Ni₂LaP₂ (I4/mmm), under 2.5 GPa; DFT-r2SCAN; density of states within about 0.2 eV of the Fermi energy 0.361 states/eV per atom; Drude plasma energy ħω_p averaged over directions 4.098 eV; in-plane Drude plasma frequency 3.915 eV; Drude ħω_p (c-axis component) 4.442 eV; (ρλ)_avg over directions 15.20 10⁻¹⁶ Ω m²; in-plane ρλ product 16.87 10⁻¹⁶ Ω m²